Crystal; Space group; Theory; Heat of formation [eV/atom]
indium aluminum cadmium oxide InAlCdO4; R3m, no. 160; SevenNet-0 (machine-learned potential); -1.91